{"compound": "product complex (PC) for HfH₂Cl₂ + H₂ → HfH₃Cl + HCl (protolysis, gas phase)", "system": "S = 0", "method": "ωB97X-D3(BJ)", "Hf-Cl distance (bond that the reaction breaks) [Å]": 2.78, "Hf-Cl Mayer bond order (bond that the reaction breaks)": 0.30, "H-H distance (bond that the reaction breaks) [Å]": 3.07, "H-H Mayer bond order (bond that the reaction breaks)": 0.00, "Hf-H distance (bond that the reaction forms) [Å]": 1.85, "Hf-H Mayer bond order (bond that the reaction forms)": 0.97}